Simulation summary

thermal ALD of Rh on Rh(111) using Rh(acac)3 and HCHO, doses: 10 Pa for 2 s then 100 Pa for 10 s, with 5 s purges, acac: acetylacetonate
functional: a mean-field microkinetic model on r²SCAN+rVV10//rev-vdW-DF2 (worse than guessing on published processes)
remark: this model missed its lab check; the model has no sink for the precursor's carbon, so any that stays limits growth; the slab's lower magnetic state isn't used; self-limited growth, with solid C favoured
net Rh growth per cycle (300 °C): 0.45 atoms/nm²
net Rh growth per cycle (400 °C): 0.81 atoms/nm²